Calculated properties

m-ZrO₂(1̄11) fluorinated to 18.0 F per nm², reaction Zr(NH3)* + 4 F* → Zr vacancy + ZrF4(NH3)(g) at a top Zr atom (originally bonded to 6 F; already out on the surface, 6.4 Å from its lattice site), on a reconstructed surface, cell area 1.33 nm² | HSE06-D3(BJ)//r2SCAN+rVV10 (remark: not checked against measurements; includes a rearrangement of the surface; the surface has many rebuilt forms, and lower ones may exist; the surface is metastable, as it has a lower form) | desorption energy of the etch product 2.74 eV
bilayer of BiTeBr (Te-Bi-Br from the bottom) on BiTeBr (Br-Bi-Te from the bottom) with its upper layer shifted 5/6 of the cell's long diagonal from AcB BaC stacking, sites lettered from the bottom, anions in capitals, AcB CbA is at 1/3 | r2SCAN+rVV10 (remark: not checked against measurements) | energy relative to AcB CbA stacking 56.27 meV per unit cell | interlayer spacing between the facing atomic planes 3.778 Å
Rh(cyclo[C(CHCH₃)CHCHCHCH])(cod)* → Rh(cod)* + cyclo[C(CHCH₃)CHCHCHCH]* on Rh(211), cod: 1,5-cyclooctadiene | harmonic transition-state theory on r2SCAN+rVV10//rev-vdW-DF2 (remark: the same calculation in rev-vdW-DF2 missed its lab check on barriers; a bond is so stretched that an adsorbate may be little more than its pieces; an adsorbate's ring lies on the surface, and has nearly left its metal; the slab's lower magnetic state isn't used) | log10 of the forward rate constant in s⁻¹ (200 °C) 9.6 | log10 of the forward rate constant in s⁻¹ (300 °C) 10.1 | log10 of the forward rate constant in s⁻¹ (400 °C) 10.4
Ru₂Al₃ [I4/mmm, no. 139], Pt incorporated on the Ru sublattice (Pt_Ru) | PBEsol on r2SCAN geometries (remark: not checked against measurements) | solution energy (against bulk Pt and bulk Ru) -0.96 eV
hydroxylated (101) face of α-cristobalite SiO₂ with 4.9 OH nm⁻² present as single silanols, band of the Hf-Cl stretch of Cl bonded to Hf (the lower in wavenumber of 2 such; one mode per cell) at the reacting site after the step Si-O-H* + HfCl4 → Si-O-HfCl3* + HCl (earlier: SiCl4 binds at O-H and loses Cl as HCl, then H2O replaces the grafted group's Cl with OH, releasing HCl (three times)), cell area 1.6 nm² | PBEsol (remark: not checked against measurements; the product may have lower forms; less sure, as it couples to atoms that were held) | infrared intensity (per cell, field normal to the surface) 0.0 km/mol
(0001) surface of β-Si₃N₄ covered with NH₂ (6.0 nm⁻²) and NH (6.0 nm⁻²), reaction N-H* + GeH4 → N-GeH3* + H2 (first ligand exchange), 1.50 nm² supercell | r2SCAN+rVV10 | zero-point correction to the activation barrier (from the adsorbed state) -0.09 eV | zero-point correction to the transition-state energy (relative to the separated reactants) -0.05 eV | zero-point correction to the adsorption energy before reaction 0.04 eV | zero-point correction to the reaction energy (from the separated reactants to the separated products) -0.17 eV
reaction Ir(hfac)(CO)2(g) + 5/2 N2H4(g) → Ir(s) + 2 CO2(g) + 5 HCN(g) + 6 HF(g), hfac: hexafluoroacetylacetonate | rev-vdW-DF2 (remark: this method missed its lab check, putting depositions too far uphill) | electronic reaction energy 1.11 eV | reaction free energy with each gas at 1 bar (200 °C) -6.57 eV | reaction free energy with each gas at 1 bar (300 °C) -8.00 eV | reaction free energy with each gas at 1 bar (400 °C) -9.43 eV
polar orthorhombic (Pca21) Hf₀.₂₅Zr₀.₇₅O₂ with Ge on 3.12% of the cation sites, cell relaxed to zero stress, single Zr₂₄Hf₇GeO₆₄ SQS, all units switched together through Pbcm, oxygen penetrating the cation planes | HSE06 on r2SCAN+rVV10 geometries | theoretical band gap (at the transition state) 5.2 eV
reaction HfCp(NH)Cl* → HfCpCl* + NH* on Hf/N-terminated HfN(100) | rev-vdW-DF2 | Hf-N distance in the transition state (breaking bond) 3.41 Å | magnitude of the transition state's imaginary frequency (rigid slab) 234 cm-1 | net Bader charge on the adsorbate in the transition state -1.13 e | zero-point correction to the forward barrier -0.05 eV
otherwise adsorbate-free GaSb(110) surface, reaction AsH2* → AsH* + H* (decomposition of an adsorbed fragment; the group's H moves to a surface Sb atom that is three or more bonds from its site, and its As atom bonds to a surface Ga atom that is two bonds from its site) at two bonded surface atoms (Ga-AsH2 and Sb-H), 1.58 nm² surface cell | rev-vdW-DF2//r2SCAN+rVV10 (remark: not checked against measurements; the surface rearranged as it relaxed) | reaction energy 1.15 eV | reaction energy (to the product, at the best site found) 0.36 eV
gallium(III) arsenide (GaAs), Ir in an interstitial position (Irᵢ), charge +2, spin 1/2, about Cs symmetry, nucleus: As with 1 Ir at 2.44 Å and 3 Ga at 2.48 Å, 2.44 Å from the atom with the most spin | DD-PBE0 on HSE06 geometries (remark: the isotropic part lacks core polarization) | isotropic ⁷⁵As hyperfine coupling a 106 MHz | axial ⁷⁵As hyperfine coupling b (A∥ = a + 2b) 39.8 MHz
non-crystalline In-Zn oxide of metal composition In:Zn = 2:1, O atom (bonded to 2 In and 1 Zn; 3.41 Å from the defect) at an O vacancy with one H 2.7 Å away (charge -1; as H on metal; the missing O was bonded to 3 In and 1 Zn; the metals nearest to the vacant site are In at 1.5 Å, In at 2.1 Å, Zn at 2.2 Å, In at 2.4 Å and In at 3.7 Å) | LAK on r2SCAN geometries (remark: such values missed their lab check; a learned potential made the glass; it may ionize in a larger cell; metals trap two of the electrons, and in HSE06 such forms are almost never as stable as charge +1) | quadrupole coupling C_Q of ¹⁷O 4.26 MHz
iridium monosilicide (IrSi) [Pnma, no. 62], Cr incorporated on the Si sublattice (Cr_Si), rich limits from the elemental reference phases or the onset of spontaneous vacancy formation, neglecting secondary compound phases | RPBE on r2SCAN geometries (remark: not checked against measurements) | solution energy (Ir-rich, Cr from bulk Cr) 1.00 eV | solution energy (Si-rich, Cr from bulk Cr) 2.32 eV
InGaAs₂, knocked-on arsenic atom, zinc blende, CuAu-type order, NN shell 2 Ga + 2 In, N = 144 atoms, 0 K, recoil direction d = [1, -0.03, 0.14] at 47° to the nearest bond, impact parameter 1.8 Å w.r.t. the Ga atom 4.5 Å ahead, one trajectory, E_recoil = 11.9 eV | RPBE on r2SCAN geometries (remark: not checked against measurements) | energy stored in the relaxed damage 5.00 eV
sp²-bonded amorphous BN with a single Ni interstitial, averaged over the lowest-energy site in each cell | r²SCAN (remark: not checked against measurements; the glass is a bond-switching model; inside a band) | transition level above valence band (+2/+1) -0.02 eV
β-gallium(III) oxide [C2/m, no. 12], Al-Fe pair (Al_Ga–Fe_Ga), charge 0, spin 5/2, on the Ga site with 6 O at a mean 2.00 Å and the Ga site with 6 O at a mean 2.00 Å, about C1 symmetry, nucleus: O with 3 Ga at 1.86 to 2.08 Å and 1 Fe at 2.05 Å, 2.05 Å from the atom with the most spin | PBEsol on HSE06 geometries | isotropic ¹⁷O hyperfine coupling a -10.0 MHz | axial ¹⁷O hyperfine coupling b (A∥ = a + 2b) -2.95 MHz | quadrupole coupling eQVzz/h of ¹⁷O -2.66 MHz | net spin on the atom (in its Voronoi cell) 0.104 electrons
bare ZrN(100), ordered monolayer of the phosphonic acid C4H11O3P (R-PO(OH)2 → RPO3H* + ½ H2, R = butyl) | BEEF-vdW on rev-vdW-DF2 geometries (remark: this kind of calculation missed its lab check) | packing density with the lowest energy per molecule (out of 3.18, 3.82 and 4.77) 3.18 molecules/nm²
calcium-doped wurtzite ZnS (8.33% of cation sites), stress-free, Zn₄₄Ca₄S₄₈ SQS supercell, one configuration | PBEsol (remark: not checked against measurements) | electromechanical coupling kt² 3.0 %
Co on Si sites at the (211) twin boundary in C11b WSi₂, solute coverage of one atom per 0.85 nm² | PBEsol (remark: not checked against measurements; the solute relaxes over 1 Å off that site) | segregation energy from a substitutional site in bulk WSi2 (negative if bound) (most stable site) -2.46 eV
Al [Fm-3m], randomly placed Mo atoms on Al sites, 5.8 per 100 lattice sites | PBEsol | density 3.23 g/cm³ | volume change from the perfect crystal with as many sites (uncertain by 0.5 points or more) -1.8 %
gas-phase ligand-exchange reaction SiBr₄ + BCl₃ → SiBr₃Cl + BBrCl₂ | PBE0-D3(BJ)//ωB97X-D3(BJ) (remark: not checked against measurements) | activation enthalpy at 298 K (from separated reactants, singlet path) 127.0 kJ/mol
reaction SiH3N(CH3)2* → N(CH3)2* + SiH3* on Si-terminated tetragonal MoSi2(112) precovered with 4.0 N(CH3)2 per nm², surface cell area 1.24 nm² | r2SCAN+rVV10//rev-vdW-DF2 (remark: the same calculation in rev-vdW-DF2 missed its lab check on clean surfaces' barriers; the surface itself rearranges; DFT didn't follow the whole path; it binds differently on the clean surface) | energy of the transition state less that on the clean surface, both relative to the gas 2.03 eV
the gas-phase reaction Ru(acac)2(CO)2 + C6H5OH → Ru(OC6H5)(acac)(CO)2 + Hacac, second reactant: a molecular model of a phenolic hydroxyl; surface modeled: an oxidised carbon mask, or a resist; Hacac: acetylacetone (enol), acac: acetylacetonate | transition-state theory with Eckart tunneling on r2SCAN-D4//ωB97X-D3(BJ) (remark: not checked against measurements; in ωB97M-V at 300 °C it's limited by the products' separation, so only an upper bound; the new group bends back onto the metal, which a surface may not allow) | log10 of the rate constant in cm³ molecule⁻¹ s⁻¹ (100 °C, high-pressure limit) -24.7 | log10 of the rate constant in cm³ molecule⁻¹ s⁻¹ (200 °C, high-pressure limit) -21.3 | log10 of the rate constant in cm³ molecule⁻¹ s⁻¹ (300 °C, high-pressure limit) -19.1 | log10 of the rate constant in cm³ molecule⁻¹ s⁻¹ (400 °C, high-pressure limit) -17.6
bixbyite indium(III) oxide [Ia3̄, no. 206], Co incorporated on the In sublattice (Co_In), charge -1, spin 3/2, on the In site with 6 O at a mean 2.19 Å, about C2 symmetry, nucleus: O with 3 In at 2.11 to 2.19 Å and 1 Co at 2.21 Å, 2.21 Å from the atom with the most spin, mean of 2 alike | r2SCAN on HSE06 geometries | quadrupole coupling eQVzz/h of ¹⁷O -1.40 MHz | net spin on the atom (in its Voronoi cell) 0.043 electrons